Calculated properties

[r²SCAN50] monoclinic NiSr2BaO4 (C2/c): total magnetic moment per atom = 0.25 Bohr magnetons per atom
[r²SCAN] NiWO4 (P2/c), -3% biaxial strain in the (100) plane (remark: not the ground state): total magnetic moment per atom = 0.33 Bohr magnetons per atom
[PBE0-1/3] rhombohedral NdCsO2 (R-3m), P = 4 GPa: total magnetic moment per atom = 0.75 Bohr magnetons per atom
[GGA-PBEsol] tetragonal Fe2Pb2OS2F2 (I4/mmm), ε_biax = -3% in the (001) plane, all other strains zero: total magnetic moment per atom = 0.66 Bohr magnetons per atom
[LDA] orthorhombic Ni5Mn (Cmmm): total magnetic moment per atom = 0.90 Bohr magnetons per atom
[LDA] tetragonal AlFe2 (I4/mcm): total magnetic moment per atom = 1.36 Bohr magnetons per atom
[WC] Ti4PdAg3 (P4/mmm), on the lattice of Sc4PdAg3: total magnetic moment per atom = 0.54 Bohr magnetons per atom
[HISS] FeIrRhGe (F-43m) (remark: doubtful: the cells may be in different spin or electronic states, so their differences needn't come from the stated change): total magnetic moment per atom = 0.89 Bohr magnetons per atom